Calculated properties

With rev-vdW-DF2, we obtain for AlHCp adsorbed on Al/Co-terminated CoAl(110) a max. C-C bond length (adsorbate) of 1.53 angstrom and an aluminum–hydrogen bond length in the adsorbate of 2.03 angstrom.
Calculations on Cu(CF3C(O)CC(CF3)O) adsorbed on Al-terminated θ-CuAl2(001) with rev-vdW-DF2 yield a max. C-C bond length (adsorbate) of 1.53 angstrom and a r_max(C–F), adsorbate-internal bonds of 1.37 angstrom.